4H-SiC (P63mc), As on Si's site next to Mg on Si's site, 4H polytype, charge 0, spin 1/2, on the quasi-cubic site of Si and the quasi-cubic site of Si, about C1 symmetry, nucleus: Si with 4 C at 1.85 to 1.89 Å, 1.85 Å from the atom with the most spin, the higher in isotropic coupling's size of 2 such / HSE06 (remark: the isotropic part lacks core polarization) / isotropic hyperfine interaction with the ²⁹Si nucleus: 30.3 MHz / ²⁹Si anisotropic hyperfine parameter b (with A∥ = a + 2b): 0.55 MHz